Simulation summary

| Compound | Symmetry | Functional | Mean atomic volume [Å³ per atom] |
|---|---|---|---|
| AgTl | P4/mmm, No. 123 | RPBE | 25.3 |